{"formula": "wolframite-type ScTaO4", "sg": "P2/c", "case": "+1.5% biaxial strain in the (010) plane", "xc": "r²SCAN", "volume [Å³/atom]": 12}
{"formula": "Cr2In", "sg": "I4/mmm", "xc": "HSE06", "elastic constant C13 [GPa]": 118.6, "elastic constant C33 [GPa]": 246.4, "elastic constant C44 [GPa]": 116.6, "Poisson's ratio (Hill average)": 0.242, "longitudinal speed of sound in a polycrystal [km/s]": 6.182, "transverse speed of sound in a polycrystal [km/s]": 3.606}